First-principles data

Formula  Symmetry  System  Theory  Remark  Result
LaNi6Ge4  No. 187  neutral germanium monovacancy (V_Ge) (10-fold site), 33-atom supercell, referenced to the pure elements  PET-MAD-S 1.6 (machine-learned potential)  -  E_form 1.82 eV
Mg2Cu3Ge  R-3m  As substituting for Ge, 1 in 4  DFT (PBEsol)  -  ΔE_sub 0.13 eV
(010) Co2PtNi3 surface  No. 38  6.4 Å thick  HSE06 hybrid DFT  -  calculated Eg 0.00 eV
Sc2TiN3  No. 139  -  DFT-LDA  -  DOS near EF (about ±0.4 eV) 0.233 states/eV per atom
La3PdGa3Ge2  No. 189  -  MACE-MPA-0 (machine-learned potential)  -  G_VRH 23.60 GPa; E_Hill 62.88 GPa; single-crystal elastic constant C11 69.78 GPa; single-crystal elastic constant C12 51.80 GPa; single-crystal elastic constant C13 50.42 GPa; single-crystal elastic constant C33 142.4 GPa
CaAg2Zn2  No. 139  -  r2SCAN meta-GGA  -  formation energy -0.19 eV atom⁻¹
Nb2TiC3  No. 12  neutral antisite titanium on the niobium sublattice (Ti_Nb) (site 2 of 3), calculated in a cell of 36 atoms  DFT (PBEsol)  -  DOS near EF (about ±0.4 eV) 0.332 states/eV per atom
Sr2UCu2S5  C2/m  -  CAM-B3LYP  doubtful  calculated largest eigenvalue gap in the neighborhood of the Fermi level 4.268 eV
(11-20) ScPbIO6 surface  No. 149  8.1 Å thick  r2SCAN meta-GGA  -  mean nearest-neighbor separation 1.911 Å; vertical distance between the film's topmost and bottommost nuclei 7.827 Å; shortest interatomic distance 1.765 Å
In2Ga3BAs6  Pm  -  DFT-LDA  -  calculated Eg 0.00 eV
InGaS2Se  No. 36  ultrathin sheet, number of layers: 3  r2SCAN+D3(BJ)-ATM  -  cleavage energy 0.25 J/m^2
Mg5Ag6Cd  No. 12  -  DFT (PBEsol)  doubtful  DOS near EF (about ±0.4 eV) 0.263 states/eV per atom